Formula, Space group, Functional, Remark, Formation energy [eV atom⁻¹]
Cs6B2S5O, Pm, HSE, doubtful: it includes the strain energy of another functional's geometry, -1.26
La2TeS, R-3m, HSE, -, -2.10
Zr2Ni2GeSi, P4mm, r2SCAN+rVV10, -, -0.87
MgCdPb2P4, I-4, SCAN, doubtful: it includes the strain energy of another functional's geometry, -0.07
Hf4CN3, Pmmm, r2SCAN+SOC, -, -1.74
Nb2Zn, I4/mmm, MS-PBEl, -, 0.04
CaIn3Pd4, Im-3m, DFT-LDA, -, -0.62
Mg2B, P-3m1, SevenNet-0 (machine-learned potential), -, -0.02
H2InI5, P1, vdW-DF2, -, -0.44
Cu2CdPbS2Se2, Fmm2, PET-MAD-S 1.6 (machine-learned potential), -, -0.41
Au3Sb, I4/mmm, GGA-PBEsol, -, 0.06
CsRbMg2Cl6, Fm-3m, rev-vdW-DF2, -, -2.10
Ag4Au4Ge, I4/mmm, MS-B86bl, -, -0.02
barium metatantalate, P4/mmm, MACE-MPA-0 (machine-learned potential), -, -3.12
CsRbLi3Br5, Cm, BEEF-vdW, -, -1.83
Ti6C, P-31m, DFT-LDA, doubtful: it includes the strain energy of another functional's geometry, -0.20
SrCuAsF, P4/nmm, r²SCAN, -, -1.96
Ta2TiMo3, P4/mmm, r²SCAN, -, -0.13
ZnZrN2, I-42d, PET-OMat-S (machine-learned potential), -, -0.91
MgPb2Sn2S5, Imm2, GGA-PBEsol, -, -0.67
HfGe2N4, I-42d, MS-PBEl, -, -0.40
YLaSi2, Amm2, r²SCAN, -, -0.82
Ti2MoSi, Ama2, PET-MAD-S 1.6 (machine-learned potential), -, -0.53
AgInGa4S4Se4, P-42m, DFT-LDA, -, -0.59
HfGaSe, P4/nmm, SCAN, -, -0.93
PtCuPSe2, Cmc2_1, GGA-PBEsol, -, -0.40
MgLaAg2Hg2, P-3m1, GGA-PBEsol, -, -0.33
MgCd3Hg2Te6, P3m1, HSE, -, -0.56
InNbCu4, F-43m, r²SCAN, -, 0.07
TiAg2, P6/mmm, HSE, doubtful: it includes the strain energy of another functional's geometry, 0.18
NbSi4C5, P3m1, r²SCAN, -, -0.16
AgHBrI, Pm, PET-MAD-S 1.6 (machine-learned potential), -, -0.30